Computed values

Formula & Symmetry & System & Functional & Remark & Result \\
\hline
K2Li2SnTe4 (potassium lithium tin telluride) & Fmm2, No. 42 & (110) surface, film 17.3 angstroms in thickness & MVS & - & valence band maximum below the vacuum level 5.97 eV \\
TiMoGe2Si2 & F222, No. 22 & - & DFT-PBEsol & - & volume per atom 14.3 Å3/atom \\
Co5CuGa4 & P4/mmm & (110) surface, 4.0 Å film & DFT (r2SCAN) & doubtful & WF 4.61 eV \\
intermetallic La2YNi & Pnma, No. 62 & - & MACE-MPA-0 (machine-learned potential) & - & frequency of the lowest Γ-point optical mode (negative values denote imaginary frequencies) 43.13 1/cm \\
Cu3Au-type VPt3 & - & point defect Ge_V, 1/8 substitution & DFT (r2SCAN) & - & electronic density of states near the Fermi level (within about 0.4 eV) 0.831 states/eV per atom; near-E_F spin polarization 56.86 %; maximum local spin moment 1.794 μB \\
intermetallic V4Co4Ni & I4/mmm, No. 139 & - & DFT (r2SCAN) & - & electronic density of states near the Fermi level (within about 0.4 eV) 1.123 states/eV per atom; mixing energy relative to V4Co5 and V4Ni5 in the I4/mmm structure 7.372 meV atom⁻¹ \\
intermetallic Pd8AuIn2 & C2/m, No. 12 & - & PET-MAD-S 1.6 (machine-learned potential) & without LO-TO splitting & highest phonon wavenumber at q = 0 (without LO–TO splitting) 194 1/cm \\
Ti4Nb3VN8 (titanium niobium vanadium nitride) & Cm, No. 8 & point defect Zr_Ti (site 3 of 4), 1/12 substitution & PET-OMat-S (machine-learned potential) & - & substitutional energy 0.09 eV \\
intermetallic MgCu2Zn10 & P-1, No. 2 & point defect Co_Cu (site 2 of 2), 1/4 substitution & MACE-MPA-0 (machine-learned potential) & doubtful & substitutional energy 0.12 eV \\
MgPb3S2Se2(10-10) surface & R-3m, No. 166 & film 5.9 angstroms in thickness & r²SCAN+rVV10 & doubtful: it includes the strain energy of another functional's geometry & surface energy σ 0.58 J m-2 \\
tetragonal SrTiO3 & I4/mcm, No. 140 & point defect Gd_Ti, 1/8 substitution & DFT (r2SCAN) & - & substitutional energy 3.81 eV \\
Y3Rh2PdIn3 & P-62m & - & WC & doubtful: it includes the strain energy of another functional's geometry & ΔH_f -0.79 eV per atom \\
KTlO2 (potassium thallium oxide) & R-3m, No. 166 & point defect Ga_Tl, 1/13 substitution & MACE-MPA-0 (machine-learned potential) & - & substitutional energy -2.16 eV \\
PtTe & R-3m & - & HISS & - & electronic density of states near the Fermi level (within about 0.4 eV) 0.358 states/eV per atom \\
KZnSb (potassium zinc antimonide) & P-6m2, No. 187 & (11-20) surface, film 6.7 angstroms in thickness & DFT-PBEsol & - & electron affinity (EA) 3.06 eV \\
Mo3NiB3 & Cmcm & Cr substituting for Mo (15-fold site), 1 in 18 & DFT-PBEsol & - & substitutional energy 0.39 eV \\
HgZn4STe4(11-20) surface & R3m, No. 160 & film 6.4 angstroms in thickness & DFT-PBEsol & - & electron affinity (EA) 3.75 eV \\
Ta2NiSi2 (tantalum nickel silicide) & C2/m, No. 12 & (100) surface, film 8.3 angstroms in thickness & TASK & - & WF 4.15 eV \\
Bi2Sb2S3Se3 & - & neutral S-on-Bi antisite (3-fold site) in a sheet, 30-atom cell & hybrid DFT (HSE06) & - & separation of the outermost nuclei along the surface normal 5.931 Å; mean outward displacement of first-shell atoms from the defect site 0.015 Å; maximum change in position of a host atom 0.919 Å \\
RbKAuSb (rubidium potassium gold antimonide) & P2_1/m, No. 11 & - & DFT-PBEsol & - & computed max. energy gap near E_F 0.894 eV; computed gap between the highest occupied and lowest unoccupied levels 0.894 eV \\
CoAl5 & P-3m1 & - & hybrid DFT (HSE06) & doubtful: the cells may be in different spin or electronic states, so their differences needn't come from the stated change & total magnetic moment per atom 0.18 Bohr magnetons per atom \\
intermetallic Mn3Co2(001) surface & C2/c, No. 15 & film 5.8 angstroms in thickness & DFT (r2SCAN) & - & total magnetic moment per atom 2.74 Bohr magnetons per atom \\
intermetallic CaRhSn2 & P2_1/m, No. 11 & - & N12 & - & electronic density of states near the Fermi level (within about 0.4 eV) 0.420 states/eV per atom \\
hexagonal GeO2 & - & point defect Bi_Ge, 1/9 substitution & hybrid DFT (HSE06) & - & substitutional energy 3.92 eV \\
Ti2VC2 (titanium vanadium carbide) & C2/m, No. 12 & (001) surface, film 22.1 angstroms in thickness & hybrid DFT (HSE06) & - & electronic density of states near the Fermi level (within about 0.2 eV) 0.399 states/eV per atom \\
Mg2PtPd3 & Cmmm & (010) surface, 18.2 Å film & hybrid DFT (HSE06) & - & WF 4.39 eV \\
intermetallic Au4Cu2Zn3(010) surface & C2/m, No. 12 & film 5.7 angstroms in thickness & HISS & - & computed band-gap energy 0.00 eV \\
Ba3NF3(010) surface & P2_1/m, No. 11 & film 4.0 angstroms in thickness & HISS & - & computed minimum direct band gap 1.899 eV \\
FeSO4 & Pmn2_1, No. 31 & point defect Vac_O^0 (site 2 of 3), relative to the pure elements, supercell of 24 atoms & DFT-PBEsol & not the ground state & formation enthalpy 2.44 eV \\
intermetallic MnFeCo3Ni3 & C2/m, No. 12 & - & MACE-MPA-0 (machine-learned potential) & - & K_0 187 GPa \\
Co4NiCu & P-6 & neutral Cu vacancy, 36-atom cell & r²SCAN+rVV10 & doubtful & total spin moment m_s of the cell 48.97 μB \\
intermetallic Nb3Mo & Fm-3m, No. 225 & - & r²SCAN+rVV10 & - & electronic density of states near the Fermi level (within about 0.4 eV) 1.062 states/eV per atom \\